SrLa₄Se₅(110) slab in I4/mmm, tetragonal, d_slab = 9.1 Å by DFT (PBEsol) => work function φ 2.4 eV
CrB-type ScSi, W_Sc, sublattice concentration 1/14 by r2SCAN meta-GGA => density of states N(E) averaged over approximately EF ± 0.4 eV 0.480 states/eV per atom
Hf₃PtS₈, Pt_Hf[0] (site 1 of 2) in a sheet, 36-atom supercell by vdW-DF2 => electron affinity χ 5.2 eV
Au8Al in C2/m, (100) surface, 4.4 Å film by DFT (PBEsol) => mean NN distance 2.772 angstrom, slab thickness between the outermost nuclei 2.807 angstrom, minimum nearest-neighbour distance 2.733 angstrom